DFT results

gaseous AlMe3(C2H4), name: (ethylene)trimethylaluminium; ωB97M-V without VV10//ωB97X-D3(BJ); magnitude of the dipole moment 2.26 D
gaseous SiF3(SMe), name: trifluoro(methanethiolato)silane; ωB97M-V without VV10//ωB97X-D3(BJ); magnitude of the dipole moment 2.47 D
gaseous MoF4Cl, name: chlorotetrafluoromolybdenum; ωB97M-V without VV10//ωB97X-D3(BJ); magnitude of the dipole moment 0.15 D
gaseous GeBrI3, name: bromotriiodogermane; ωB97M-V without VV10//ωB97X-D3(BJ); magnitude of the dipole moment 0.54 D
gaseous RhHClI(PF3); ωB97X-D3(BJ); permanent electric dipole moment (μ) 1.84 D
pair of neutral Ge and Xe atoms in vacuum, lowest state found, positive when the dipole vector (− to +) points toward Xe; scalar-relativistic r2SCAN; μ(R = 0.3 Å) -0.06 D; μ(R = 0.35 Å) 0.11 D; μ(R = 0.4 Å) 0.27 D; μ(R = 0.45 Å) -0.52 D; μ(R = 0.5 Å) -2.61 D; μ(R = 0.6 Å) 0.91 D
gaseous BMe2(OMe); PBE0-D3(BJ); magnitude of the dipole moment 1.32 D; energy of the highest occupied molecular orbital -8.10 eV; computed HOMO-LUMO energy gap 7.89 eV; E_ZPVE 315.4 kJ mol⁻¹; S°_298 347 J/(mol K); strongest IR band position (harmonic) 1377 cm^-1
gaseous [InH2Et]2; PBE0-D3(BJ); magnitude of the dipole moment 0.00 D; energy of the highest occupied molecular orbital -7.15 eV; computed HOMO-LUMO energy gap 6.29 eV; E_ZPVE 407.3 kJ mol⁻¹; S°_298 458 J/(mol K); strongest IR band position (harmonic) 1169 cm^-1
gaseous CFClI, name: chlorofluoroiodomethyl radical; ωB97M-V without VV10//ωB97X-D3(BJ); magnitude of the dipole moment 0.75 D
gaseous CF3CHCHC(CF3)O; PBE0-D3(BJ); μ_D 0.74 D; HOMO level -8.87 eV; computed HOMO–LUMO energy gap 5.60 eV; zero-point energy, E_ZPE 190.5 kJ mol⁻¹; absolute entropy at 298 K and standard pressure 436 J/(mol K)
gaseous SiOF, name: fluorooxosilicon; ωB97M-V without VV10//ωB97X-D3(BJ); magnitude of the dipole moment 2.81 D
pair of neutral Nb and Rh atoms in vacuum, lowest state found, positive when the dipole vector (− to +) points toward Rh; scalar-relativistic r2SCAN; μ(R = 0.3 Å) 1.54 D; μ(R = 0.35 Å) 0.90 D; μ(R = 0.4 Å) 0.49 D; μ(R = 0.45 Å) -1.65 D; μ(R = 0.5 Å) -2.01 D; μ(R = 0.6 Å) -3.34 D
gaseous CH8BN (SMILES [BH3-][NH2+]C), from the crystal with space group Pnma, 4 formula units per primitive cell; rev-vdW-DF2; net dipole moment 5.29 D; lowest normal-mode frequency (harmonic) 177 cm^-1; d_avg(B–N) 1.634 angstrom
gaseous SiMe2(SiH3), name: dimethyl(silyl)silicon; ωB97M-V without VV10//ωB97X-D3(BJ); magnitude of the dipole moment 1.26 D
pair of neutral As and Os atoms in vacuum, lowest state found, positive when the dipole vector (− to +) points toward Os; scalar-relativistic r2SCAN; μ(R = 0.8 Å) -2.49 D; μ(R = 0.9 Å) -1.94 D; μ(R = 1 Å) -1.29 D; μ(R = 1.1 Å) -2.60 D; μ(R = 1.2 Å) -1.93 D; μ(R = 1.3 Å) -1.33 D
gaseous [GaCl2(SH)]2; PBE0-D3(BJ); magnitude of the dipole moment 0.06 D; energy of the highest occupied molecular orbital -9.08 eV; computed HOMO-LUMO energy gap 7.19 eV; E_ZPVE 69.6 kJ mol⁻¹; S°_298 495 J/(mol K); strongest IR band position (harmonic) 446 cm^-1